Calculated properties

We ran ωB97M-V//ωB97X-D3(BJ) on the gas-phase dissociative ionization e⁻ + GaH2(SMe) → GaH2 + SMe⁺ (rearranged) + 2 e⁻ (remark: not checked against measurements) and found that its thermochemical reaction threshold ΔE(0 K) is 11.38 eV. We ran ωB97M-V//ωB97X-D3(BJ) on the gas-phase dissociative ionization e⁻ + Zr(vinyl)(NMe2)3 → Zr(vinyl)(NMe2)2⁺ + NMe2 + 2 e⁻ (remark: not checked against measurements) and found that its thermochemical reaction threshold ΔE(0 K) is 9.12 eV. We ran B2GP-PLYP-D3(BJ)//ωB97X-D3(BJ) on dissociative electron ionisation of an isolated Cr(CO)5(PH3) molecule into Cr(CO)4(PH3)⁺, neutral CO and 2 outgoing electrons (remark: not checked against measurements; the double hybrid and the other functionals disagree; a ground state's spin is unsure; spin-contaminated) and found that its thermochemical reaction threshold ΔE(0 K) is 10.69 eV. When the gas-phase dissociative electron attachment e⁻ + PtHMe(cod) → PtMe(cod)⁻ (rearranged) + H (cod: 1,5-cyclooctadiene) is calculated with B2GP-PLYP-D3(BJ)//ωB97X-D3(BJ) (remark: not checked against measurements), the thermochemical reaction threshold ΔE(0 K) is 2.13 eV. We ran CCSD(T)//ωB97X-D3(BJ) on the gas-phase dissociative ionization e⁻ + MnI(CO)3 → MnI(CO)2 + CO⁺ + 2 e⁻ (remark: not checked against measurements; some of this molecule's thresholds have a large triples correction; a ground state's spin is unsure) and found that its thermochemical reaction threshold ΔE(0 K) is 15.21 eV. When the gas-phase dissociative ionization e⁻ + As(NH2)(OtBu)2 → As(NH2)(OtBu)⁺ + OtBu + 2 e⁻ is calculated with ωB97M-V//ωB97X-D3(BJ) (remark: not checked against measurements), the thermochemical reaction threshold ΔE(0 K) is 9.57 eV. When the gas-phase dissociative ionization e⁻ + Ru(CO)4(py) → Ru(CO)3(py)⁺ + CO + 2 e⁻ (py: pyridine) is calculated with B2GP-PLYP-D3(BJ)//ωB97X-D3(BJ) (remark: not checked against measurements), the thermochemical reaction threshold ΔE(0 K) is 7.99 eV. When the gas-phase dissociative electron attachment e⁻ + ZnMe(NC4H8) → Zn(NC4H8)⁻ + CH3 (ligand: pyrrolidino) is calculated with CCSD(T)//ωB97X-D3(BJ) (remark: not checked against measurements), the thermochemical reaction threshold ΔE(0 K) is 1.86 eV. We ran B2GP-PLYP-D3(BJ)//ωB97X-D3(BJ) on the gas-phase dissociative ionization e⁻ + Cu(hfac)2 → Cu(hfac)⁺ + hfac + 2 e⁻ (hfac: hexafluoroacetylacetonato) (remark: not checked against measurements) and found that its thermochemical reaction threshold ΔE(0 K) is 12.44 eV. We ran r2SCAN-D4//ωB97X-D3(BJ) on the gas-phase ion-pair formation e⁻ + MoO2H(iPr-amd) → MoO2H⁻ + iPr-amd⁺ (rearranged) + e⁻ (iPr-amd: N,N'-diisopropylacetamidinato) (remark: not checked against measurements) and found that its thermochemical reaction threshold ΔE(0 K) is 8.06 eV. We ran CCSD(T)//ωB97X-D3(BJ) on the gas-phase dissociative ionization e⁻ + SnCl3(SMe) → SnCl2(SMe) + Cl⁺ + 2 e⁻ (remark: not checked against measurements) and found that its thermochemical reaction threshold ΔE(0 K) is 16.51 eV. When the gas-phase ion-pair formation e⁻ + SbCl2(OSiMe3) → SbCl(OSiMe3)⁺ + Cl⁻ + e⁻ is calculated with ωB97M-V//ωB97X-D3(BJ) (remark: not checked against measurements), the thermochemical reaction threshold ΔE(0 K) is 7.39 eV. When the gas-phase dissociative ionization e⁻ + YCl2(OtBu) → YCl2 + OtBu⁺ (rearranged) + 2 e⁻ is calculated with ωB97M-V//ωB97X-D3(BJ) (remark: not checked against measurements), the thermochemical reaction threshold ΔE(0 K) is 11.02 eV. We ran PBE0-D3(BJ)//ωB97X-D3(BJ) on dissociative electron ionisation of an isolated GaCl2(NiPr2) molecule into GaCl2⁺, neutral NiPr2 and 2 outgoing electrons (remark: not checked against measurements) and found that its thermochemical reaction threshold ΔE(0 K) is 11.18 eV. We ran ωB97M-V//ωB97X-D3(BJ) on the gas-phase dissociative electron attachment e⁻ + FeCp(SiH3)(CO)2 → Fe(SiH3)(CO)2⁻ (rearranged) + Cp (remark: not checked against measurements; the double hybrid and the other functionals disagree; spin-contaminated) and found that its thermochemical reaction threshold ΔE(0 K) is 2.29 eV. When the gas-phase dissociative electron attachment e⁻ + MgCl(NEtMe) → Mg(NEtMe)⁻ + Cl is calculated with ωB97M-V//ωB97X-D3(BJ) (remark: not checked against measurements), the thermochemical reaction threshold ΔE(0 K) is 3.80 eV.